Calculated properties

We ran CCSD(T)//ωB97X-D3(BJ) on the gas-phase dissociative ionization e⁻ + InMe3(NHMe2) → InMe3⁺ + HNMe2 + 2 e⁻ (remark: not checked against measurements) and found that its thermochemical reaction threshold ΔE(0 K) is 8.95 eV.
We ran DFT-r2SCAN on diffusion of the pair of substitutional Al and a vacancy on Ta sites in bulk WC-type TaN (remark: not checked against measurements; not relaxed in its magnetic state) and found that its diffusion barrier is 3.39 eV.